Calculated properties

delafossite YCuO2 (R-3m, #166) was studied in r²SCAN+D3(BJ) (remark: without LO-TO splitting), where its maximum zone-center phonon frequency (no LO-TO splitting) equals 687 cm-1.
WCo2Cu (I4/mmm, #139) (at the lattice parameters of WRh2Cu) was studied in r2SCAN (remark: without LO-TO splitting), where its maximum zone-center phonon frequency (no LO-TO splitting) equals 189 cm-1.
Within LDA, Rb2LiIrI6 (P-3m1, #164) (at 4 GPa) (remark: without LO-TO splitting) is found to have a maximum zone-center phonon frequency (no LO-TO splitting) of 318 cm-1.
MgPd2Zn3 (P6/mmm, #191) was studied in PET-OMat-S (machine-learned potential) (remark: without LO-TO splitting), where its maximum zone-center phonon frequency (no LO-TO splitting) equals 271 cm-1.
Within r2SCAN, BaVN3 (Cmcm, #63) (at 16 GPa) (remark: without LO-TO splitting) is found to have a maximum zone-center phonon frequency (no LO-TO splitting) of 1258 cm-1.
Within PBEsol, TiHg (P4/nmm, #129) (remark: without LO-TO splitting) is found to have a maximum zone-center phonon frequency (no LO-TO splitting) of 251 cm-1.
FeIr7 (Fm-3m, #225) (at 10 GPa) was studied in HISS (remark: not the ground state; without LO-TO splitting), where its maximum zone-center phonon frequency (no LO-TO splitting) equals 235 cm-1.
SnHf4O9 (C2, #5) was studied in r2SCAN (remark: without LO-TO splitting), where its maximum zone-center phonon frequency (no LO-TO splitting) equals 855 cm-1.
WAs2 (C2/m, #12) (biaxial ε_∥ = -1.2%, (010) plane) was studied in PET-OMat-S (machine-learned potential) (remark: without LO-TO splitting), where its maximum zone-center phonon frequency (no LO-TO splitting) equals 305 cm-1.
Within PBEsol, Ti3WN2 (Imma, #74) (remark: without LO-TO splitting) is found to have a maximum zone-center phonon frequency (no LO-TO splitting) of 696 cm-1.
RaPbSO6 (P312, #149) was studied in HSE06 (remark: without LO-TO splitting), where its maximum zone-center phonon frequency (no LO-TO splitting) equals 740 cm-1.
Within PET-OMat-S (machine-learned potential), La2Rh3Ge (R-3m) (-4.5% biaxial strain in the (0001) plane, other dimensions held) (remark: without LO-TO splitting) is found to have a maximum zone-center phonon frequency (no LO-TO splitting) of 290 cm-1.